{"compound": "MnFe3Al4", "space_group": "#123", "method": "r²SCAN", "number of 3d electrons per manganese atom in filled states": 5.8, "centroid of the occupied Mn 3d PDOS (EF = 0) [eV]": -2.20, "number of 3d electrons per iron atom in filled states": 6.8, "centroid of the occupied Fe 3d PDOS (EF = 0) [eV]": -2.75, "number of 3p electrons per aluminum atom in filled states": 2.5, "centroid of the occupied Al 3p PDOS (EF = 0) [eV]": -4.04}
{"compound": "Sr2BiScO6", "space_group": "#148", "method": "r²SCAN", "number of 2p electrons per oxygen atom in filled states": 5.1, "occupied O 2p band centre relative to the VBM [eV]": -1.48}
{"compound": "GaGeBr", "space_group": "#63", "method": "r²SCAN+rVV10", "number of 4s electrons per gallium atom in filled states": 1.1, "occupied Ga 4s band centre relative to the VBM [eV]": -7.03, "number of 4p electrons per gallium atom in filled states": 1.6, "number of 4s electrons per germanium atom in filled states": 1.2, "occupied Ge 4s band centre relative to the VBM [eV]": -9.16, "number of 4p electrons per germanium atom in filled states": 2.8}
{"compound": "Sr2CdSbP", "space_group": "Cmc21", "method": "r²SCAN+rVV10", "number of 4d electrons per cadmium atom in filled states": 10, "occupied Cd 4d band centre relative to the VBM [eV]": -8.95, "number of 5s electrons per antimony atom in filled states": 1.8, "occupied Sb 5s band centre relative to the VBM [eV]": -8.69, "number of 5p electrons per antimony atom in filled states": 4.8, "occupied Sb 5p band centre relative to the VBM [eV]": -1.64}
{"compound": "LaCo6Ge6", "space_group": "#191", "method": "r²SCAN", "number of 4s electrons per germanium atom in filled states": 1.4, "centroid of the occupied Ge 4s PDOS (EF = 0) [eV]": -9.09, "number of 4p electrons per germanium atom in filled states": 2.8, "centroid of the occupied Ge 4p PDOS (EF = 0) [eV]": -3.99}
{"compound": "Sr2RuPt3Ge4", "space_group": "P-4m2", "method": "r²SCAN", "number of 4p electrons per germanium atom in filled states": 2.9, "centroid of the occupied Ge 4p PDOS (EF = 0) [eV]": -3.66}
{"compound": "NiSbTe", "space_group": "#31", "method": "r²SCAN", "number of 3d electrons per nickel atom in filled states": 8.9, "centroid of the occupied Ni 3d PDOS (EF = 0) [eV]": -2.43, "number of 5s electrons per antimony atom in filled states": 1.8, "centroid of the occupied Sb 5s PDOS (EF = 0) [eV]": -9.50, "number of 5p electrons per antimony atom in filled states": 3.2, "centroid of the occupied Sb 5p PDOS (EF = 0) [eV]": -3.60}
{"compound": "Eu2AmTaO6", "space_group": "#14", "method": "r²SCAN", "number of 5d electrons per europium atom in filled states": 0.9, "occupied Eu 5d band centre relative to the VBM [eV]": -5.27, "number of 4f electrons per europium atom in filled states": 6.8, "occupied Eu 4f band centre relative to the VBM [eV]": -0.29, "number of 6d electrons per americium atom in filled states": 1.1, "occupied Am 6d band centre relative to the VBM [eV]": -5.50}